GGA-PBEsol run on rocksalt tantalum carbide [Fm-3m], -0.5% (001) biaxial strain finished: basal-plane resistivity scaling figure of merit (ρ0λ) = 6.806 10⁻¹⁶ Ω m², ρ × λ parallel to the c axis = 6.927 10⁻¹⁶ Ω m², ΔE vs. the undeformed cell = 1.573 meV/atom, mean biaxial stress (tension positive) = -4.659 GPa
GGA-PBEsol run on Nb1 Ru3 Ti2 [P4/mmm] finished: basal-plane resistivity scaling figure of merit (ρ0λ) = 11.30 10⁻¹⁶ Ω m², ρ × λ parallel to the c axis = 25.21 10⁻¹⁶ Ω m², Poisson's ratio (Voigt–Reuss–Hill average) = 0.318, polycrystalline longitudinal elastic wave velocity vl = 6.338 km/s, transverse elastic wave velocity in the polycrystal = 3.274 km/s, elastic-constant Debye temperature TD = 447.0 K
r²SCAN run on C3 Hf2 Ti1 [P-3m1] finished: basal-plane resistivity scaling figure of merit (ρ0λ) = 26.61 10⁻¹⁶ Ω m², ρ × λ parallel to the c axis = 24.84 10⁻¹⁶ Ω m², Poisson's ratio (Voigt–Reuss–Hill average) = 0.196, polycrystalline longitudinal elastic wave velocity vl = 6.921 km/s, transverse elastic wave velocity in the polycrystal = 4.255 km/s, elastic-constant Debye temperature TD = 615.4 K
r²SCAN run on B1 Nb1 V1 [P3m1], using the NbVC cell parameters finished: basal-plane resistivity scaling figure of merit (ρ0λ) = 7.934 10⁻¹⁶ Ω m², ρ × λ parallel to the c axis = 15.26 10⁻¹⁶ Ω m²
r²SCAN run on copper, -2.4% (001) biaxial strain finished: basal-plane resistivity scaling figure of merit (ρ0λ) = 6.567 10⁻¹⁶ Ω m², ρ × λ parallel to the c axis = 6.372 10⁻¹⁶ Ω m², ΔE vs. the undeformed cell = 6.773 meV/atom, mean biaxial stress (tension positive) = -4.287 GPa
r²SCAN run on beta-tin, external pressure of 8 GPa finished: basal-plane resistivity scaling figure of merit (ρ0λ) = 8.005 10⁻¹⁶ Ω m², ρ × λ parallel to the c axis = 8.827 10⁻¹⁶ Ω m²
GGA-PBEsol run on alpha-titanium finished: basal-plane resistivity scaling figure of merit (ρ0λ) = 12.36 10⁻¹⁶ Ω m², ρ × λ parallel to the c axis = 9.866 10⁻¹⁶ Ω m²
GGA-PBEsol run on AlB2-type YB2 [P6/mmm], -2.4% biaxial strain in the (0001) plane finished: basal-plane resistivity scaling figure of merit (ρ0λ) = 9.028 10⁻¹⁶ Ω m², ρ × λ parallel to the c axis = 13.72 10⁻¹⁶ Ω m², ΔE vs. the undeformed cell = 17.47 meV/atom, mean biaxial stress (tension positive) = -9.914 GPa
r²SCAN run on hcp scandium [P6_3/mmc], -3% axial strain in the [0001] direction finished: basal-plane resistivity scaling figure of merit (ρ0λ) = 14.29 10⁻¹⁶ Ω m², ρ × λ parallel to the c axis = 5.170 10⁻¹⁶ Ω m², ΔE vs. the undeformed cell = 6.410 meV/atom, stress along the uniaxial loading direction (positive for tension) = -2.788 GPa
GGA-PBEsol run on RuRh [P-3m1] finished: basal-plane resistivity scaling figure of merit (ρ0λ) = 4.457 10⁻¹⁶ Ω m², ρ × λ parallel to the c axis = 6.601 10⁻¹⁶ Ω m²
r²SCAN run on tetragonal cesium superoxide finished: basal-plane resistivity scaling figure of merit (ρ0λ) = 23.57 10⁻¹⁶ Ω m², ρ × λ parallel to the c axis = 8.195 10⁻¹⁶ Ω m²
GGA-PBEsol run on Cu1 Rh1 Ru1 Ta1 [P4mm], using the TaRuRhAl cell parameters finished: basal-plane resistivity scaling figure of merit (ρ0λ) = 11.64 10⁻¹⁶ Ω m², ρ × λ parallel to the c axis = 26.20 10⁻¹⁶ Ω m²